Calculated properties

dissociation of adsorbed CH3CH(CH3)OH into adsorbed CH3CH(CH2)OH and H on Ru(0001); r²SCAN+rVV10//rev-vdW-DF2 (remark: not checked against measurements); ΔE_r (each adsorbed species calculated separately) -0.37 eV